Calculated properties

| Crystal | Case | Method | Remark | Sn(E = 230 eV) [eV Å²] | Sn(E = 691 eV) [eV Å²] | Sn(E = 2303 eV) [eV Å²] | Sn(E = 6910 eV) [eV Å²] |
|---|---|---|---|---|---|---|---|
| pair of neutral Tc and Te atoms in vacuum | Te → Tc (at rest), vs. E_lab, classical scattering on the repulsive part of V(r), lowest state found | scalar-relativistic r2SCAN | not checked against measurements | 619 | 1180 | 2180 | 3560 |